Relaxed structures from a DFT study of interstitial Ta at the Frank partial of vacancy type in Si (Fd-3m)

They can include metastable forms and reference structures, such as a clean host or a free molecule. Learned potentials proposed many of the starting structures, and made any amorphous part.

The defect in the dipole's cell (Si616Ta, charge +1), relaxed in r2SCAN:
617
Lattice="21.269 -20.057 -2.2998 19.0102 20.057 1.6686 0 0 15.3992" pbc="T T T"
Si 34.005 -6.037 -0.569
Si 34.002 -3.633 -0.585
Si 29.511 -3.453 -0.563
Si 36.253 -2.784 -0.604
Si 31.833 -7.059 -0.545
Si 22.985 -13.412 -0.36
Si 23.002 -11.068 -0.366
Si 29.707 -10.628 -0.448
Si 25.227 -10.227 -0.397
Si 25.233 -7.885 -0.401
Si 20.733 -7.301 -0.361
Si 27.414 -6.947 -0.448
Si 20.724 -4.994 -0.36
Si 27.433 -4.611 -0.404
Si 22.926 -4.232 -0.369
Si 18.631 -1.135 -0.374
Si 18.434 -17.275 -0.33
Si 20.707 -16.532 -0.341
Si 20.73 -14.185 -0.337
Si 16.194 -13.299 -0.298
Si 16.2 -10.94 -0.292
Si 18.481 -10.334 -0.329
Si 18.494 -8.016 -0.338
Si 14.02 -6.868 -0.294
Si 14.04 -4.536 -0.331
Si 16.347 -4.163 -0.347
Si 22.867 -1.944 -0.288
Si 11.759 -9.694 -0.193
Si 11.729 -7.309 -0.163
Si 25.014 -1.153 -0.195
Si 24.782 1.115 -0.161
Si 7.352 -6.046 -0.083
Si 27.015 1.524 -0.095
Si 7.388 -3.632 -0.042
Si 9.66 -2.883 -0.048
Si 2.817 -0.387 0.046
Si 7.316 0.431 0.132
Si 9.553 -0.353 0.242
Si 30.816 0.672 1.038
Si 32.956 -0.352 1.225
Si 32.842 -2.827 1.338
Ta 29.335 -1.643 1.338
Si 13.201 -1.365 1.269
Si 39.702 -0.383 1.312
Si 37.458 0.398 1.293
Si 30.655 -6.42 1.4
Si 30.716 -3.994 1.419
Si 15.481 -1.135 1.425
Si 30.615 3.076 1.392
Si 32.907 3.713 1.375
Si 32.929 6.122 1.413
Si 26.361 -13.293 1.539
Si 26.372 -10.927 1.528
Si 28.559 -9.95 1.488
Si 28.549 -7.577 1.488
Si 24.098 -7.198 1.538
Si 24.08 -4.873 1.549
Si 26.28 -4.005 1.548
Si 15.444 1.13 1.523
Si 28.551 7.385 1.491
Si 28.519 9.768 1.52
Si 21.856 -17.296 1.582
Si 24.116 -16.507 1.572
Si 17.317 -14.114 1.62
Si 24.13 -14.149 1.564
Si 19.592 -13.428 1.593
Si 19.611 -11.09 1.593
Si 21.862 -10.341 1.566
Si 15.114 -10.075 1.642
Si 21.873 -8.01 1.562
Si 15.11 -7.733 1.626
Si 17.4 -7.233 1.591
Si 17.423 -4.936 1.578
Si 19.644 -4.225 1.571
Si 12.969 -3.648 1.593
Si 19.66 -1.92 1.554
Si 26.4 -1.677 1.648
Si 21.815 -1.156 1.608
Si 17.553 1.95 1.595
Si 23.957 4.19 1.646
Si 26.254 4.605 1.64
Si 26.262 6.937 1.611
Si 21.785 8.041 1.647
Si 21.794 10.36 1.647
Si 24.074 10.989 1.613
Si 24.087 13.349 1.625
Si 12.839 -10.615 1.716
Si 21.722 1.145 1.671
Si 17.364 4.228 1.673
Si 12.777 4.417 1.736
Si 19.563 5.005 1.66
Si 19.547 7.312 1.67
Si 14.987 7.807 1.713
Si 15.012 10.169 1.719
Si 17.241 11.042 1.687
Si 17.265 13.395 1.688
Si 19.522 14.185 1.664
Si 19.551 16.534 1.674
Si 21.826 17.288 1.663
Si 8.41 -6.983 1.826
Si 10.656 -6.357 1.788
Si 10.663 -3.941 1.835
Si 27.84 0.358 1.808
Si 23.866 1.915 1.762
Si 12.8 6.794 1.754
Si 10.549 10.585 1.776
Si 3.968 -3.551 1.912
Si 6.241 -2.803 1.9
Si 3.993 2.789 1.946
Si 10.698 3.135 1.931
Si 6.231 3.643 1.935
Si 6.237 6.033 1.909
Si 8.418 7.029 1.876
Si 6.196 -0.393 2.031
Si 3.958 0.399 1.983
Si 10.574 0.671 2.224
Si 30.136 -0.323 3.135
Si 12.62 -0.12 3.136
Si 36.256 -2.782 3.234
Si 36.325 -0.387 3.21
Si 34.102 0.435 3.175
Si 31.837 -7.074 3.322
Si 34.003 -6.035 3.266
Si 34.008 -3.627 3.252
Si 29.331 -3.326 3.3
Si 34.029 2.851 3.287
Si 36.303 3.579 3.271
Si 29.705 -10.63 3.413
Si 27.39 -6.979 3.44
Si 16.485 -1.896 3.368
Si 14.233 1.584 3.442
Si 29.632 4.058 3.38
Si 29.628 6.459 3.405
Si 31.878 7.058 3.358
Si 18.434 -17.277 3.522
Si 20.707 -16.535 3.51
Si 20.728 -14.189 3.515
Si 22.981 -13.418 3.494
Si 22.995 -11.076 3.489
Si 18.484 -10.331 3.524
Si 25.218 -10.24 3.462
Si 18.497 -8.014 3.514
Si 25.216 -7.905 3.466
Si 20.736 -7.298 3.493
Si 20.729 -4.989 3.496
Si 27.394 -4.663 3.471
Si 14.04 -4.536 3.519
Si 16.347 -4.163 3.502
Si 22.933 -4.229 3.487
Si 22.899 -1.938 3.498
Si 25.057 -1.154 3.527
Si 18.634 -1.137 3.465
Si 18.561 1.162 3.522
Si 25.172 7.793 3.539
Si 25.167 10.135 3.531
Si 27.441 10.689 3.464
Si 16.2 -13.296 3.556
Si 16.204 -10.937 3.56
Si 14.02 -6.868 3.557
Si 24.955 1.117 3.645
Si 20.704 1.933 3.581
Si 27.338 3.709 3.562
Si 13.978 3.868 3.635
Si 20.661 4.24 3.578
Si 16.166 4.821 3.608
Si 22.878 4.961 3.57
Si 16.156 7.148 3.628
Si 22.888 7.262 3.568
Si 18.382 7.995 3.6
Si 18.395 10.328 3.605
Si 13.867 10.889 3.65
Si 20.648 11.099 3.577
Si 13.886 13.269 3.645
Si 20.672 13.438 3.583
Si 16.117 14.138 3.616
Si 22.949 14.145 3.558
Si 16.136 16.502 3.613
Si 18.399 17.298 3.602
Si 11.759 -9.694 3.659
Si 11.729 -7.309 3.688
Si 11.661 7.485 3.692
Si 11.692 9.877 3.693
Si 7.352 -6.045 3.766
Si 7.388 -3.631 3.808
Si 9.66 -2.882 3.802
Si 27.252 1.388 3.817
Si 9.559 6.307 3.802
Si 2.818 -0.386 3.897
Si 0.571 0.386 3.876
Si 7.368 2.864 3.865
Si 9.551 3.878 3.85
Si 7.314 0.432 3.982
Si 9.552 -0.352 4.091
Si 13.202 -1.365 5.118
Si 33.044 -0.4 5.105
Si 37.461 0.397 5.148
Si 30.682 -6.336 5.233
Si 30.673 -3.894 5.159
Si 32.861 -2.841 5.164
Si 39.704 -0.383 5.164
Si 30.89 0.551 5.16
Si 32.928 3.716 5.24
Si 28.57 -9.928 5.35
Si 28.596 -7.548 5.346
Si 15.483 -1.135 5.271
Si 30.659 3.037 5.284
Si 32.938 6.124 5.269
Si 21.859 -17.295 5.433
Si 24.118 -16.503 5.424
Si 24.135 -14.144 5.416
Si 19.595 -13.424 5.446
Si 26.366 -13.284 5.394
Si 19.615 -11.086 5.446
Si 26.384 -10.914 5.383
Si 21.867 -10.33 5.419
Si 21.879 -7.998 5.419
Si 17.398 -7.233 5.441
Si 24.102 -7.169 5.399
Si 17.422 -4.935 5.429
Si 24.097 -4.84 5.416
Si 19.642 -4.225 5.422
Si 26.284 -3.919 5.399
Si 12.969 -3.648 5.442
Si 19.681 -1.919 5.382
Si 21.843 -1.16 5.42
Si 15.442 1.129 5.37
Si 17.55 1.949 5.439
Si 28.551 7.391 5.35
Si 28.518 9.772 5.375
Si 17.32 -14.114 5.474
Si 15.111 -10.079 5.493
Si 15.108 -7.736 5.477
Si 26.131 -1.608 5.527
Si 21.759 1.141 5.487
Si 17.365 4.228 5.52
Si 23.962 4.17 5.483
Si 26.256 4.586 5.481
Si 19.564 5.005 5.506
Si 26.267 6.922 5.452
Si 19.546 7.312 5.518
Si 21.784 8.041 5.495
Si 21.794 10.36 5.495
Si 17.24 11.042 5.535
Si 24.073 10.992 5.462
Si 17.265 13.395 5.536
Si 24.086 13.351 5.474
Si 19.522 14.185 5.513
Si 19.55 16.535 5.523
Si 21.826 17.289 5.513
Si 12.836 -10.621 5.567
Si 10.655 -6.356 5.637
Si 23.918 1.888 5.553
Si 12.777 4.416 5.586
Si 12.799 6.794 5.604
Si 14.986 7.807 5.561
Si 15.012 10.168 5.567
Si 10.549 10.575 5.627
Si 8.409 -6.981 5.676
Si 10.663 -3.94 5.685
Si 6.24 -2.803 5.75
Si 8.416 7.027 5.732
Si 3.967 -3.55 5.762
Si 27.74 0.11 5.82
Si 3.958 0.398 5.834
Si 3.993 2.789 5.798
Si 10.698 3.134 5.781
Si 6.23 3.643 5.788
Si 6.236 6.032 5.764
Si 6.196 -0.393 5.882
Si 10.576 0.67 6.074
Si 29.735 -0.663 6.837
Si 12.623 -0.122 6.986
Si 34.012 -6.044 7.116
Si 34.01 -3.645 7.089
Si 29.58 -3.152 7.107
Si 36.257 -2.789 7.084
Si 36.345 -0.395 7.072
Si 34.129 0.425 7.052
Si 34.045 2.842 7.147
Si 36.311 3.579 7.127
Si 31.839 -7.06 7.152
Si 16.497 -1.895 7.209
Si 29.622 4.034 7.229
Si 31.872 7.05 7.21
Si 22.995 -13.395 7.344
Si 23.02 -11.045 7.339
Si 29.712 -10.629 7.264
Si 25.249 -10.182 7.31
Si 25.277 -7.824 7.311
Si 20.726 -7.304 7.346
Si 27.467 -6.825 7.274
Si 20.719 -4.997 7.349
Si 27.502 -4.444 7.294
Si 22.917 -4.229 7.345
Si 18.649 -1.138 7.3
Si 14.234 1.584 7.29
Si 29.624 6.442 7.254
Si 27.439 10.693 7.314
Si 18.444 -17.275 7.375
Si 20.715 -16.527 7.362
Si 20.739 -14.177 7.366
Si 16.185 -13.312 7.405
Si 16.194 -10.95 7.41
Si 18.475 -10.34 7.375
Si 18.489 -8.022 7.365
Si 14.019 -6.868 7.406
Si 14.04 -4.535 7.369
Si 16.347 -4.161 7.352
Si 22.786 -1.945 7.382
Si 24.898 -1.132 7.438
Si 18.574 1.162 7.354
Si 20.72 1.929 7.4
Si 27.322 3.689 7.403
Si 20.662 4.236 7.422
Si 22.878 4.951 7.409
Si 22.89 7.254 7.409
Si 25.172 7.79 7.377
Si 18.382 7.995 7.449
Si 25.166 10.133 7.375
Si 20.648 11.098 7.426
Si 20.671 13.437 7.433
Si 22.948 14.146 7.407
Si 18.397 17.297 7.45
Si 11.757 -9.694 7.508
Si 11.729 -7.309 7.537
Si 24.862 1.137 7.529
Si 13.98 3.867 7.484
Si 16.168 4.82 7.456
Si 16.157 7.147 7.477
Si 11.662 7.482 7.543
Si 11.694 9.873 7.545
Si 18.394 10.328 7.454
Si 13.867 10.889 7.496
Si 13.884 13.271 7.486
Si 16.116 14.137 7.463
Si 16.134 16.5 7.458
Si 7.35 -6.043 7.616
Si 7.387 -3.63 7.657
Si 9.659 -2.882 7.651
Si 2.818 -0.387 7.748
Si 0.572 0.387 7.729
Si 27.139 1.388 7.677
Si 7.369 2.863 7.716
Si 9.553 3.876 7.702
Si 9.561 6.304 7.655
Si 7.316 0.431 7.833
Si 9.554 -0.353 7.941
Si 30.729 0.382 8.821
Si 32.964 -0.416 8.919
Si 30.725 -3.89 9.041
Si 32.898 -2.857 9.024
Si 13.216 -1.366 8.967
Si 39.709 -0.385 9.019
Si 37.47 0.396 9.006
Si 30.704 -6.328 9.083
Si 15.499 -1.135 9.119
Si 30.62 2.934 9.092
Si 32.89 3.675 9.082
Si 32.92 6.094 9.117
Si 26.369 -13.274 9.24
Si 26.392 -10.899 9.228
Si 28.572 -9.903 9.188
Si 28.607 -7.513 9.184
Si 24.116 -7.15 9.239
Si 26.308 -3.869 9.236
Si 15.451 1.13 9.214
Si 28.546 7.388 9.194
Si 28.517 9.77 9.222
Si 21.862 -17.292 9.284
Si 24.12 -16.499 9.273
Si 17.317 -14.118 9.32
Si 24.139 -14.137 9.265
Si 19.594 -13.423 9.294
Si 19.618 -11.084 9.293
Si 21.872 -10.323 9.266
Si 15.106 -10.083 9.341
Si 21.889 -7.99 9.264
Si 15.103 -7.739 9.326
Si 17.392 -7.237 9.291
Si 17.417 -4.939 9.28
Si 24.12 -4.822 9.254
Si 19.636 -4.227 9.276
Si 12.969 -3.647 9.292
Si 19.634 -1.921 9.252
Si 21.779 -1.154 9.306
Si 21.701 1.146 9.346
Si 17.561 1.946 9.278
Si 23.947 4.184 9.34
Si 26.243 4.598 9.313
Si 26.259 6.929 9.293
Si 21.785 8.034 9.34
Si 21.794 10.356 9.343
Si 24.071 10.992 9.306
Si 24.085 13.351 9.321
Si 12.832 -10.626 9.415
Si 26.096 -1.573 9.38
Si 23.84 1.91 9.425
Si 17.366 4.225 9.368
Si 12.779 4.414 9.436
Si 19.565 5.001 9.353
Si 19.547 7.309 9.365
Si 14.988 7.808 9.411
Si 15.012 10.169 9.415
Si 17.241 11.042 9.384
Si 17.264 13.395 9.385
Si 19.521 14.184 9.363
Si 19.548 16.534 9.372
Si 21.825 17.288 9.363
Si 8.409 -6.979 9.524
Si 10.656 -6.354 9.486
Si 10.664 -3.938 9.534
Si 12.802 6.792 9.454
Si 10.552 10.588 9.473
Si 3.966 -3.553 9.612
Si 6.24 -2.804 9.6
Si 3.994 2.789 9.649
Si 10.701 3.131 9.631
Si 6.232 3.643 9.638
Si 6.239 6.034 9.615
Si 8.42 7.028 9.584
Si 6.197 -0.394 9.732
Si 27.694 0.154 9.679
Si 3.959 0.399 9.685
Si 10.581 0.668 9.923
Si 29.697 -0.651 10.683
Si 12.631 -0.12 10.833
Si 29.564 -3.129 10.949
Si 36.262 -2.787 10.941
Si 36.312 -0.392 10.91
Si 34.078 0.414 10.868
Si 31.846 -7.064 11.003
Si 34.017 -6.045 10.973
Si 34.024 -3.646 10.955
Si 34.031 2.832 10.986
Si 36.302 3.575 10.971
Si 29.615 4.015 11.041
Si 29.713 -10.627 11.1
Si 27.468 -6.819 11.115
Si 27.504 -4.438 11.135
Si 16.489 -1.896 11.074
Si 14.246 1.584 11.139
Si 29.619 6.43 11.089
Si 31.865 7.045 11.054
Si 18.437 -17.274 11.221
Si 20.711 -16.527 11.21
Si 20.738 -14.177 11.213
Si 22.994 -13.394 11.191
Si 23.02 -11.043 11.185
Si 18.477 -10.338 11.222
Si 25.249 -10.179 11.155
Si 18.491 -8.02 11.212
Si 25.279 -7.82 11.154
Si 20.729 -7.302 11.19
Si 20.729 -4.995 11.195
Si 14.037 -4.536 11.218
Si 16.343 -4.163 11.202
Si 22.932 -4.225 11.188
Si 22.779 -1.943 11.241
Si 18.638 -1.137 11.18
Si 18.55 1.162 11.215
Si 27.307 3.736 11.239
Si 25.165 7.8 11.22
Si 25.163 10.139 11.221
Si 27.437 10.694 11.161
Si 16.185 -13.309 11.252
Si 16.195 -10.948 11.257
Si 14.018 -6.869 11.256
Si 24.889 -1.125 11.305
Si 20.689 1.932 11.266
Si 13.983 3.866 11.335
Si 20.653 4.239 11.276
Si 16.17 4.819 11.306
Si 22.869 4.958 11.267
Si 16.158 7.148 11.327
Si 22.884 7.259 11.264
Si 18.384 7.993 11.298
Si 18.395 10.327 11.304
Si 13.87 10.888 11.347
Si 20.649 11.096 11.275
Si 13.887 13.267 11.34
Si 20.67 13.436 11.282
Si 16.117 14.135 11.315
Si 22.948 14.143 11.257
Si 16.132 16.499 11.31
Si 18.396 17.296 11.301
Si 11.757 -9.694 11.355
Si 11.727 -7.309 11.386
Si 24.803 1.144 11.377
Si 11.664 7.484 11.391
Si 11.695 9.876 11.39
Si 7.351 -6.045 11.466
Si 7.388 -3.631 11.507
Si 9.66 -2.883 11.501
Si 27.061 1.458 11.492
Si 9.565 6.3 11.502
Si 2.821 -0.388 11.599
Si 0.576 0.388 11.581
Si 7.37 2.861 11.564
Si 9.555 3.873 11.55
Si 7.318 0.43 11.681
Si 9.555 -0.353 11.79
Si 30.743 0.43 12.634
Si 13.204 -1.364 12.818
Si 32.959 -0.405 12.774
Si 37.454 0.397 12.844
Si 30.695 -6.336 12.927
Si 30.715 -3.889 12.872
Si 32.887 -2.846 12.881
Si 39.699 -0.383 12.862
Si 30.619 2.956 12.917
Si 32.89 3.684 12.922
Si 28.572 -9.921 13.027
Si 28.601 -7.538 13.018
Si 15.484 -1.135 12.975
Si 32.92 6.1 12.962
Si 28.544 7.39 13.031
Si 21.858 -17.294 13.131
Si 24.118 -16.502 13.121
Si 24.136 -14.142 13.111
Si 19.594 -13.422 13.141
Si 26.367 -13.282 13.085
Si 19.617 -11.083 13.14
Si 26.388 -10.91 13.071
Si 21.871 -10.324 13.113
Si 21.887 -7.99 13.108
Si 17.396 -7.235 13.139
Si 24.113 -7.153 13.082
Si 17.418 -4.938 13.126
Si 24.13 -4.82 13.102
Si 19.637 -4.226 13.12
Si 26.327 -3.87 13.088
Si 12.968 -3.647 13.142
Si 19.661 -1.921 13.118
Si 15.448 1.13 13.073
Si 17.557 1.949 13.144
Si 26.251 6.954 13.139
Si 28.516 9.771 13.066
Si 17.317 -14.114 13.168
Si 15.109 -10.08 13.189
Si 15.106 -7.737 13.175
Si 26.132 -1.559 13.226
Si 21.817 -1.157 13.186
Si 21.685 1.143 13.204
Si 17.364 4.228 13.222
Si 23.94 4.183 13.195
Si 26.228 4.631 13.151
Si 19.564 5.004 13.209
Si 19.547 7.312 13.219
Si 21.784 8.04 13.195
Si 21.794 10.359 13.195
Si 17.241 11.041 13.236
Si 24.073 10.988 13.161
Si 24.086 13.348 13.173
Si 17.263 13.394 13.237
Si 19.521 14.183 13.214
Si 19.546 16.533 13.224
Si 21.824 17.287 13.214
Si 12.834 -10.621 13.263
Si 10.656 -6.356 13.337
Si 23.819 1.907 13.291
Si 12.779 4.415 13.285
Si 12.801 6.794 13.303
Si 14.988 7.807 13.262
Si 15.012 10.17 13.268
Si 10.555 10.586 13.322
Si 8.41 -6.983 13.375
Si 10.663 -3.94 13.384
Si 6.241 -2.804 13.45
Si 8.42 7.03 13.425
Si 3.968 -3.553 13.462
Si 27.633 0.269 13.455
Si 3.961 0.399 13.534
Si 3.995 2.79 13.496
Si 10.701 3.132 13.481
Si 6.233 3.644 13.485
Si 6.24 6.034 13.459
Si 6.199 -0.394 13.581
Si 10.576 0.669 13.773
Si 29.631 -0.395 14.506
Si 12.622 -0.12 14.686
Si 34.09 0.428 14.713
Si 36.317 -0.39 14.76
Si 34.027 2.845 14.831
Si 36.3 3.579 14.82
Si 16.484 -1.895 14.921
Si 29.606 4.042 14.871
Si 29.616 6.447 14.93
Si 31.867 7.051 14.9
Si 14.236 1.584 14.992
Si 27.44 10.69 15.011
Si 18.562 1.164 15.075
Si 20.705 1.934 15.135
Si 27.293 3.79 15.077
Si 20.658 4.24 15.131
Si 22.873 4.964 15.122
Si 22.887 7.264 15.117
Si 25.171 7.792 15.085
Si 25.167 10.134 15.079
Si 20.649 11.098 15.127
Si 20.671 13.436 15.133
Si 22.949 14.143 15.107
Si 13.98 3.868 15.186
Si 16.167 4.82 15.158
Si 16.157 7.148 15.178
Si 11.662 7.485 15.242
Si 18.383 7.995 15.15
Si 11.693 9.877 15.241
Si 18.395 10.328 15.155
Si 13.868 10.89 15.201
Si 13.884 13.271 15.199
Si 16.116 14.136 15.169
Si 16.132 16.5 15.167
Si 18.396 17.297 15.154
Si 9.562 6.304 15.349
Si 0.57 0.387 15.425
Si 7.369 2.863 15.413
Si 9.553 3.877 15.399
